Within r2SCAN, ScGaF6 [Imma] (no spin) is found to have an E_f of -3.56 eV per atom.
Within PBE, LaAuAl2Ge [I4mm] is found to have an E_f of -0.68 eV per atom.
Within r2SCAN+U, ZnNi3GaRuO8 [R3m] is found to have an E_f of -1.48 eV per atom.
Within r2SCAN, HfTaN3 [R3c] is found to have an E_f of -1.51 eV per atom.
Within r2SCAN, Eu2Pd4Pt2B [Imm2] is found to have an E_f of -0.76 eV per atom.
Ru2NbIn [Fm-3m] was studied in r2SCAN, where its E_f equals -0.37 eV per atom.
K2HgTe2 [I4/mmm] was studied in r2SCAN+rVV10, where its E_f equals -0.82 eV per atom.
SrMn2P2 [P-3m1] was studied in r2SCAN+rVV10, where its E_f equals -0.98 eV per atom.